With r²SCAN, we obtain for MoCr2Ge6(001) surface [C222] (20.0 Å thin film) (remark: doubtful) a work function of 4.45 eV.
With GGA-PBEsol, we obtain for MnZnTe2 [P-4m2] a largest spin moment on one atom of 3.893 μB.
With GGA-PBEsol, we obtain for CaF2-type CoSi2(111) surface (9.2 Å thin film) a surface energy of 1.78 J/m2.
With PBE+D3(BJ), we obtain for the (11-20) surface of MgZnO2 [R3m] (8.1 Å film) (remark: doubtful: it includes the strain energy of another functional's geometry) a surface energy of 1.65 J/m2.
Calculations on Sn at the In position (SnIn) (site 2 of 2) in In2GaSb3 [P3m1] (substitution level 1/8) with GGA-PBEsol yield a substitution energy of 0.57 eV.
With r²SCAN, we obtain for B at the C position (BC) (next to 3 Hf, 1 Nb and 2 Ti) in TiHf2NbC4 [P-1] (substitution level 1/16) a lattice constant a of 3.207 Å, a lattice constant b of 5.551 Å, a lattice constant c of 5.555 Å, a mean distance from the doped site to its 6 nearest neighbours of 2.296 Å and a change in volume per atom of 0.633 %.
With PBE+D3(BJ), we obtain for a sheet of W2S3Se [Pmn21] (1 layer) (remark: doubtful) an electron affinity of 3.48 eV.
With GGA-PBE, we obtain for a neutral vacancy on the N sublattice (VN) (site 6 of 6) in La3Sc2InN6 [P3m1] (relative to the pure elements, supercell of 36 atoms) a formation energy of 1.61 eV.
With PBE+D3(BJ), we obtain for BiSbSeTe2 [Pm] a mean spacing of the layers of 9.868 Å.
Calculations on InGa2Se3 [Cm] with LDA yield an electron effective mass of 0.08 m_e.
Calculations on vanadium at the Ti position in rhombohedral BaTiO3 [R3m] (substitution level 1/7) with GGA-PBE (remark: doubtful) yield a calculated widest gap near the Fermi level of 2.022 eV. Experimentally, BaTiO3 (P4mm) has a band gap of 3.1 eV (undoped, approximate).
With r²SCAN, we obtain for defect chalcopyrite CdAl2Se4 [I-4] a density of 4.389 g/cm³, a mean distance to the nearest neighbour of 2.437 Å, a lattice constant a of 5.820 Å, a lattice constant c of 10.77 Å and a mean distance from Al to its 4 nearest neighbours of 2.401 Å. Experiment gives it a density of 4.54 g/cm³ (defect chalcopyrite) and a = 5.747, c = 10.68 Å (defect chalcopyrite, 298 K).